Simulation summary

At the ensemble Monte Carlo (on r²SCAN's valleys corrected by HSE06) level, Ca2Cu2HfS5 (C2/m, monoclinic) shows a Monte Carlo electron mobility along the field of 98 cm²/(V s), an average carrier energy for electrons under a 100 kV/cm applied field of 0.066 eV, an electron v_avg from x = 0 to 50 nm under an applied field of 100 kV/cm of 0.772 10⁷ cm/s and an electron drift velocity under an applied field of 100 kV/cm of 0.81 10⁷ cm/s.

According to ensemble Monte Carlo (on r²SCAN's valleys corrected by HSE06, with an input set by hand), sulvanite-type Cu3NbS4 (bands: hse06, direction: fastest, kelvin: 300, field: 100, length: 50, deformation: 1.93) (remark: with an input chosen by hand) has a Monte Carlo electron mobility along the field of 33 cm²/(V s).